Calculated properties

| Compound | Case | Method | Remark | Monolayer height, measured from the uncoated surface's highest atom to the molecules' highest atom with H omitted [Å] |
|---|---|---|---|---|
| clean rutile GeO2 (110) surface | ordered monolayer of the thiol C10H5F17S (R-SH → RS* + H*, R = 1H,1H,2H,2H-perfluorodecyl, H* on a surface anion), surface density 2.24 molecules per nm², 2 in each cell | rev-vdW-DF2 | this kind of calculation missed its lab check; sensitive to the slab's thickness | 9.9 |